formula, symmetry, case, theory, result
Au2HgScSi2, "P-6m2, hexagonal", "+4.5% biaxial strain in the (0001) plane, other dimensions held", r²SCAN, softest optical mode frequency at q = 0 (negative if unstable) 24.81 cm^-1
AuEuMg2, "Cmcm, orthorhombic", -, MACE-MPA-0 (machine-learned potential), cell volume per atom 25 Å³ per atom
KLaRbTe4Y, "P2/m, monoclinic", +1.6% biaxial strain in the (001) plane, r2SCAN+SOC, calculated minimum direct band gap 1.694 eV
Cu2GaNi2Zr, "Imm2, orthorhombic", -, r²SCAN, mean bond length at the Cu site for 6-fold coordination 2.397 Å
HgSc4As4Se, R3m, -1.5% uniaxial strain along [11-20], GGA-PBEsol, calculated bandgap 1.2 eV
Ge4RuP4, P1, -, r²SCAN, softest optical mode frequency at q = 0 (negative if unstable) 139.7 cm^-1
CoPt7, "Fm-3m, cubic", -, LDA (VWN), calculated bandgap 0.0 eV
Ga5P4Sb, I-4m2, -, GGA-PBEsol, bulk modulus 76 GPa